Simulation summary

formula, symmetry, system, functional, remark, result
AlZnAuSc, -, "(110)-oriented film, ≈9 Å thick, Zn → Hg substitution at the outermost Zn sites", HISS+SOC, -, electronic DOS in a window of about ±0.2 eV centered on the Fermi energy 0.292 states/eV per atom
Sn2Ca, "R-3m, #166", "(11-20) slab, thickness t = 4.4 Å", DFT-PBEsol, -, electronic DOS in a window of about ±0.2 eV centered on the Fermi energy 0.506 states/eV per atom
Al7Ga2W2, -, "(010)-oriented film, film thickness ~12 Å, plane indexed on the ordered lattice, Cd replacing the outermost Ga atoms", DFT-r2SCAN, -, electronic DOS in a window of about ±0.2 eV centered on the Fermi energy 0.464 states/eV per atom
ZrCuSi, Pnma, "(001) surface, 14.4 Å film", DFT-HSE06, -, electronic DOS in a window of about ±0.2 eV centered on the Fermi energy 0.413 states/eV per atom
NiRh4, "I4/mmm, #139", "(1 0 1) slab, thickness t = 7.9 Å", HSE12s, "doubtful: the run may have ended in a false, metastable or unconverged electronic or spin state", electronic DOS in a window of about ±0.2 eV centered on the Fermi energy 0.882 states/eV per atom
CuTiHf, "P4/nmm, #129", "(1 0 0) slab, thickness t = 7.6 Å", r2SCAN+D3(BJ)-ATM, -, electronic DOS in a window of about ±0.2 eV centered on the Fermi energy 0.964 states/eV per atom
Sn2La2Sr, "P4/mbm, #127", -, HISS, -, electronic DOS in a window of about ±0.2 eV centered on the Fermi energy 0.352 states/eV per atom
InPdPtLa, -, "(10-10)-oriented film, ≈8 Å thick, La → Lu substitution at the outermost La sites", DFT-r2SCAN, -, electronic DOS in a window of about ±0.2 eV centered on the Fermi energy 0.544 states/eV per atom
InSe, -, "(001)-oriented film, roughly 9 angstroms thick", DFT-PBEsol, -, electronic DOS in a window of about ±0.2 eV centered on the Fermi energy 0.382 states/eV per atom
AgAuSr, "P-6m2, #187", "(11-20) slab, thickness t = 4.7 Å", rMS-RPBEl, -, electronic DOS in a window of about ±0.2 eV centered on the Fermi energy 0.467 states/eV per atom
CuLaCa2, "P4mm, #99", "(1 1 0) slab, thickness t = 7.6 Å", r2SCAN+SOC, -, electronic DOS in a window of about ±0.2 eV centered on the Fermi energy 1.146 states/eV per atom
IrLa2MgO6, -, "(010)-oriented film, roughly 8 angstroms thick", SOGGA, -, electronic DOS in a window of about ±0.2 eV centered on the Fermi energy 0.377 states/eV per atom; spin polarization P close to the Fermi level -68.81 %; largest atomic spin magnetic moment 0.579 μ_B